{"formula": "electron-induced loss of a singly charged fluorine cation from gas-phase SiF(OH) leaving neutral Si(OH) and 2 free electrons", "xc": "PBE0-D3(BJ)//ωB97X-D3(BJ)", "remark": "not checked against measurements", "thermochemical threshold energy at 0 K [eV]": 23.74}
{"formula": "HfI4 on an amorphous HfO2 film surface with [OH] = 6.7 nm⁻²", "case": "molecularly adsorbed at 0.84 per nm²", "xc": "r²SCAN+rVV10", "remark": "one small patch, and a learned potential made the glass", "shortest bond from adsorbate I to surface Hf [Å]": 3.34, "shortest bond from adsorbate Hf to surface O [Å]": 2.12, "shortest hydrogen bond (O-H···I, from the surface's H to the acceptor) [Å]": 2.65, "largest change in Hf-I bond length on adsorption [Å]": 0.237}
{"formula": "4H-SiC", "sg": "P63mc", "case": "O on C's site next to interstitial H, in its lowest form at each charge", "xc": "DD-r²SCAN", "remark": "the pair may not be bound; not checked against measurements", "relaxation volume (charge +3, Fermi level at the valence band top) [Å³]": 1.1, "relaxation volume (charge +3, Fermi level at the conduction band bottom) [Å³]": 2.5, "slope of the formation energy with tensile biaxial strain in the (001) plane (charge +3, Fermi level at the valence band top) [meV/%]": -119, "slope of the formation energy with tensile strain under uniaxial stress along [100] (charge +3, Fermi level at the valence band top, minimum over orientations) [meV/%]": -78, "slope of the formation energy with tensile strain under uniaxial stress along [100] (charge +3, Fermi level at the valence band top, maximum over orientations) [meV/%]": -25}
{"formula": "[Ag(NH3)3]+ in aqueous media", "case": "distorted T-shaped, singlet", "xc": "ωB97M-V/SMD//B3LYP-D4 with no outer waters", "intrinsic atomic orbital charge on Ag [e]": 0.67, "mean intrinsic atomic orbital charge per ammonia ligand [e]": 0.11, "intrinsic atomic orbital charge on the most positive H [e]": 0.333}
{"formula": "initially unpassivated molybdenum (110) surface with nitrogen adsorbed to an areal density of 3.6 atoms/nm²", "case": "reaction NH3(g) → N(surface) + 3/2 H2(g), A = 0.84 nm² per surface cell", "xc": "r²SCAN+rVV10", "remark": "this method missed its lab check", "mean reaction energy (from zero up to this coverage) [eV]": -1.06}
{"formula": "regular O atom near the interface of amorphous Al2O3 on ZnO(11-20)", "case": "2.1 Å into the amorphous Al2O3 from interface 1, total charge +1, reaction: O-H → H on another O, sought towards the channel's middle", "xc": "r²SCAN + transition-state theory with a kT/h prefactor", "remark": "one path at one site in one model; the bonds that change differ from those named; not checked against measurements", "log10 of the zero-point-corrected forward rate per second (at 125 °C)": -5.4, "log10 of the zero-point-corrected forward rate per second (at 400 °C)": 2.3, "log10 of the zero-point-corrected reverse rate per second (at 125 °C)": -5.8, "log10 of the zero-point-corrected reverse rate per second (at 400 °C)": 2.1}
{"formula": "gas-phase reaction AuMe3(N2) → AuMe3 + N2", "xc": "PBE0-D3(BJ)", "Au-N distance to the leaving ligand in the reactant [Å]": 2.133, "total Wiberg-Mayer bond order to the leaving ligand": 0.23, "relaxed force constant of the bond that breaks [N/m]": 72, "Bader charge on the leaving ligand in the reactant [e]": 0.02, "electronic dissociation energy to unrelaxed fragments [kJ/mol]": 47}
{"formula": "lone rhenium adatom on suspended monolayer 1H-WSe2 with a tungsten monovacancy", "case": "at the site where it settles coming from above", "xc": "r²SCAN+rVV10", "remark": "this method missed its lab check", "height above the sheet's mid-plane [Å]": 0.00}
{"formula": "Y3ReB7", "sg": "Cmcm, no. 63", "case": "r²SCAN geometry, a < c < b setting", "xc": "r²SCAN + Boltzmann transport with a constant relaxation time", "remark": "this method missed its lab check on Hall coefficients for a constant mean free path; the mean Hall coefficient's sign depends on the scattering that is assumed", "ordinary weak-field Hall coefficient at 295 K (negative if electron-like) (field along a) [×10⁻¹⁰ m³/C]": -10.7, "ordinary weak-field Hall coefficient at 295 K (negative if electron-like) (field along b) [×10⁻¹⁰ m³/C]": -5.37, "ordinary weak-field Hall coefficient at 295 K (negative if electron-like) (field along c) [×10⁻¹⁰ m³/C]": 6.28, "ordinary weak-field Hall coefficient at 295 K (negative if electron-like) (averaged over directions) [×10⁻¹⁰ m³/C]": -3.27}
{"formula": "F interstitial in amorphous In-Zn-O (In:Zn = 1:3)", "case": "fluoride site at q = -1, bond lengths F–Zn 2.02 Å and F–In 2.19 Å, E_F at the CBM, referenced to ½F2", "xc": "r²SCAN", "remark": "a learned potential made the glass; not checked against measurements; one site in one model", "formation energy (charge -1) [eV]": -2.86}
{"formula": "polar orthorhombic (Pca21) HfO2 with C on 6.25% of the cation sites", "case": "stress-free, one quasi-random Hf30C2O64 cell", "xc": "HSE", "remark": "not checked against measurements", "lattice constant a [Å]": 5.243, "lattice constant b [Å]": 5.048, "lattice constant c [Å]": 5.062}
{"formula": "HfZrO4", "sg": "Pc, no. 7", "case": "Cu_{Hf} center, polar orthorhombic phase, Hf and Zr in alternate (001) planes, charge -2, spin 1/2, about C1 symmetry, nucleus: Zr with 7 O at 2.02 to 2.37 Å, 3.62 Å from the atom with the most spin", "xc": "r²SCAN on HSE06 geometries", "remark": "hardly checked against measurements for such a metal; the isotropic part is numerically unsure by about 3 MHz; the isotropic part lacks core polarization; in a test radical the isotropic part was over 25% off the all-electron value", "isotropic ⁹¹Zr hyperfine coupling a [MHz]": -1.42}
{"formula": "uncovered W(110) vs. NH2/NH-terminated amorphous Si3N4 (4.3 and 4.3 per nm² respectively)", "case": "initial uptake of Mo(CO)6 after the inhibitor thiophene (100 Pa; a full layer wherever it stays), at 10 Pa precursor", "xc": "transition-state theory on r²SCAN+rVV10 (no better than guessing on published processes)", "remark": "this method missed its lab check on sticking probabilities; first steps on ideal surfaces, not a film's selectivity; one patch of a glass that a learned potential made; the slab has a lower form; this approach missed its lab check on selectivity; uptake on W(110) is rough", "log10 of the uptake rate on W(110) over that on Si3N4 (150 °C)": 4.2, "log10 of the uptake rate on W(110) over that on Si3N4 (250 °C)": 3.0, "log10 of the uptake rate on W(110) over that on Si3N4 (350 °C)": 2.3}
{"formula": "CF3 adsorbed on CO-precovered Rh(111) with 4.0 CO per nm²", "case": "lateral cell area: 1.01 nm²", "xc": "rev-vdW-DF2", "shortest bond from adsorbate C to surface Rh [Å]": 2.04, "F-C bond length within the adsorbate [Å]": 1.37}
{"formula": "gas-phase reaction PH3 + HF → PH2F + H2", "xc": "PBE0-D3(BJ)", "magnitude of the transition state's imaginary frequency [cm-1]": 1339, "F-H distance in the transition state (breaking bond) [Å]": 1.293, "P-H distance in the transition state (breaking bond) [Å]": 1.738, "H-H distance in the transition state (forming bond) [Å]": 0.905, "P-F distance in the transition state (forming bond) [Å]": 1.963}
{"formula": "an adatom of Se on free-standing monolayer 1T-SnSe2", "xc": "rev-vdW-DF2", "remark": "not checked against measurements", "formation energy when neutral (from solid Se) [eV]": 0.67, "formation energy when neutral (Sn-rich) [eV]": 1.07, "formation energy when neutral (Se-rich) [eV]": 0.67}
{"formula": "the gas-phase dissociative ionization e⁻ + TiCl(OH) → Ti(OH)⁺ + Cl + 2 e⁻", "xc": "ωB97M-V//ωB97X-D3(BJ)", "remark": "not checked against measurements", "thermochemical threshold energy at 0 K [eV]": 11.54}
{"formula": "CH2CHCHC on (110)-oriented tetragonal MoSi2 with a mixed Mo/Si terminating layer", "xc": "rev-vdW-DF2", "remark": "this method missed its lab check", "formation energy (against CH4(g) and H2(g)) [eV]": 3.45}
{"formula": "hydroxylated (0001) surface of wurtzite ZnO with 5.6 bridging OH groups per nm²", "case": "C atom (in C2H5S; bonded to 3 H and C) of the adsorbed product of the step OH* + EtSH → SEt* + H2O, coverage = 0.92/nm2", "xc": "r²SCAN+rVV10", "remark": "the slab has an unscreened polarization field; the product may have lower forms", "bond length C-H [Å]": 1.09, "bond length C-C [Å]": 1.52, "height above the adsorbate-free surface's top heavy atom [Å]": 2.3}
{"formula": "the gas-phase dissociation PbF2⁺ → PbF⁺ + F", "xc": "ωB97M-V//ωB97X-D3(BJ)", "remark": "not checked against measurements", "dissociation energy at 0 K [eV]": 0.51}
{"formula": "low-density amorphous structure of InGaZnO4 at 5.24 grams per cubic centimetre", "case": "Zn atom (bonded to 3 O; 3.87 Å from the defect) at interstitial H (charge -1; as H on metal; nearest metals Zn at 1.6 Å, Zn at 1.8 Å, Zn at 3.3 Å, Ga at 3.4 Å and Ga at 3.7 Å)", "xc": "r²SCAN", "remark": "such values missed their lab check; a learned potential made the glass; usually not the lowest form at this charge", "quadrupole coupling C_Q of ⁶⁷Zn [MHz]": 47.1, "field-gradient asymmetry η": 0.49}
{"formula": "the aqueous reaction CH3C(O)OOH + H14Si9 (SMILES [SiH2]1[SiH]2[SiH2][SiH]3[SiH2][SiH]1[SiH2][SiH]3[SiH2]2) → CH3COOH + H14OSi9 (SMILES O1[SiH]2[SiH2][SiH]3[SiH2][SiH]1[SiH2][SiH]([SiH2]2)[SiH2]3)", "case": "undissociated molecules at 1 mol/L in pure water, no explicit solvent", "xc": "LC-ωPBE-D3(BJ)/SMD//B3LYP-D4", "remark": "checked against only a few measurements", "Gibbs energy of reaction at 25 °C [kJ/mol]": -466.9}
{"formula": "S solute at the fcc Ir Σ5 (001) twist grain boundary", "case": "solute coverage of one atom per 0.74 nm²", "xc": "GGA-PBEsol", "remark": "only its sign in r2SCAN was checked against measurements", "Rice-Wang change in the work of separation per solute atom (negative if embrittling) (solute at its most stable site on either fracture surface) [eV]": -3.73}
{"formula": "zinc interstitial in amorphous WN", "case": "largest interstitial voids as initial sites, relaxed, arithmetic mean over sites", "xc": "PBEsol on r²SCAN geometries", "remark": "the same calculation in r2SCAN missed its lab check; a learned potential made the glass; the glass settled further at some sites; other atoms move most in some hops; some hops don't start from their lowest state; single hops understate the barrier to diffusion", "barrier of the easiest single hop [eV]": 1.22, "solution energy at the easiest hop's saddle (against bulk Zn) [eV]": 1.97}